DFT results

Co_Pd in free-standing monolayer penta-PdS2; HSE06; q at EF = E_VBM + Eg/2: 0.00 e; single stable charge state: 0.00 e
an adatom of Hf on free-standing monolayer 1T-HfS2; r²SCAN+rVV10 (remark: a further charge may be stable); q at EF = E_VBM + Eg/2: 1 e
Pt_Se point defect in suspended monolayer InSe; dielectric-dependent range-separated hybrid r²SCAN; q at EF = E_VBM + Eg/2: 0.00 e; most positive thermodynamically stable charge: 0.00 e; most negative thermodynamically stable charge: -1 e